DFT results

HSE06 on r2SCAN geometries run on amorphous oxide of Ga and Zn in the atomic ratio 1:2, Zn atom (bonded to 4 O; 3.87 Å from the defect) at an O vacancy holding one H (charge -1; as H on metal; the missing O was bonded to 3 Ga; nearest metals Ga at 1.5 Å, Ga at 1.9 Å, Ga at 2.0 Å, Zn at 2.5 Å and Zn at 3.4 Å) (remark: such values missed their lab check; a learned potential made the glass; it may ionize in a larger cell; metals trap two of the electrons, and in HSE06 such forms are almost never as stable as charge +1) finished: quadrupole coupling C_Q of ⁶⁷Zn = -13.5 MHz
LAK on r2SCAN geometries run on amorphous oxide of In and Zn in the atomic ratio 1:2, Zn atom (bonded to 4 O at 1.93 to 2.13 Å), pristine structure from quench run 6 (remark: such values missed their lab check; a learned potential made the glass) finished: quadrupole coupling C_Q of ⁶⁷Zn = 20.0 MHz
DFT-r2SCAN run on amorphous In-Ga-Zn-O (In:Ga:Zn = 1:2:1), Zn atom (bonded to 4 O; to 5 O without the defect; 2.38 Å from the defect) at interstitial H (charge -1; as a hydroxyl; nearest metals Zn at 2.3 Å, Zn at 2.4 Å, Ga at 2.6 Å, Zn at 2.8 Å and Ga at 3.1 Å) (remark: such values missed their lab check; a learned potential made the glass; metals trap two of the electrons, and in HSE06 such forms are almost never as stable as charge +1; the sign means little, as η is near 1) finished: quadrupole coupling C_Q of ⁶⁷Zn = -17.3 MHz, field-gradient asymmetry η = 0.92
LAK on r2SCAN geometries run on amorphous oxide of Ga and Zn in the atomic ratio 1:5, Zn atom (with a share of the trapped electrons; neighbours O at 1.96, 1.99 and 2.08 Å; nearest metal Zn at 2.48 Å; 1.87 Å from the defect) at an O vacancy (charge 0; the missing O was bonded to 4 Zn; nearest metals Zn at 1.5 Å, Zn at 1.5 Å, Zn at 1.9 Å, Zn at 2.4 Å and Zn at 3.4 Å) (remark: such values missed their lab check; a learned potential made the glass) finished: quadrupole coupling C_Q of ⁶⁷Zn = 18.5 MHz, field-gradient asymmetry η = 0.34
HSE06 on r2SCAN geometries run on amorphous oxide of In and Zn in the atomic ratio 1:5, Zn atom (bonded to 4 O; 2.98 Å from the defect) at interstitial H (charge +1; as a hydroxyl; nearest metals Zn at 2.3 Å, Zn at 2.4 Å, Zn at 2.6 Å, Zn at 2.7 Å and Zn at 2.8 Å) (remark: such values missed their lab check; a learned potential made the glass; includes a lasting rearrangement of the glass; the sign means little, as η is near 1) finished: quadrupole coupling C_Q of ⁶⁷Zn = -15.8 MHz
LAK on r2SCAN geometries run on amorphous oxide of Ga and Zn in the atomic ratio 1:1, Zn atom (bonded to 4 O; 3.71 Å from the defect) at an O vacancy (charge +2; the missing O was bonded to 2 Ga and 1 Zn; nearest metals Ga at 3.0 Å, Zn at 3.0 Å, Ga at 3.0 Å, Ga at 3.0 Å and Ga at 3.7 Å) (remark: such values missed their lab check; a learned potential made the glass; includes a lasting rearrangement of the glass) finished: quadrupole coupling C_Q of ⁶⁷Zn = 17.7 MHz
HSE06 on r2SCAN geometries run on amorphous In-Ga-Zn oxide (In:Ga:Zn = 5:1:6), Zn atom (neighbours O at 1.93, 1.97 and 2.04 Å; H at 1.71 Å; nearest metal Zn at 2.93 Å; 1.71 Å from the defect) at an O vacancy holding one H (charge -1; as H on metal; the missing O was bonded to 4 Zn; nearest metals Zn at 1.8 Å, Zn at 1.9 Å, Zn at 2.1 Å, Zn at 2.1 Å and Ga at 3.5 Å) (remark: such values missed their lab check; a learned potential made the glass; it may ionize in a larger cell; metals trap two of the electrons, and in HSE06 such forms are almost never as stable as charge +1) finished: quadrupole coupling C_Q of ⁶⁷Zn = -11.7 MHz, field-gradient asymmetry η = 0.76
LAK on r2SCAN geometries run on amorphous In-Ga-Zn-O (In:Ga:Zn = 1:3:6), Zn atom (neighbours O at 1.89, 1.98, 2.01 and 2.48 Å; nearest metal Ga at 2.90 Å; 3.95 Å from the defect) at interstitial H (charge +1; as a hydroxyl; nearest metals Ga at 2.4 Å, Zn at 2.6 Å, Zn at 2.6 Å, Ga at 2.8 Å and Zn at 3.1 Å) (remark: such values missed their lab check; a learned potential made the glass) finished: quadrupole coupling C_Q of ⁶⁷Zn = 40.5 MHz, field-gradient asymmetry η = 0.60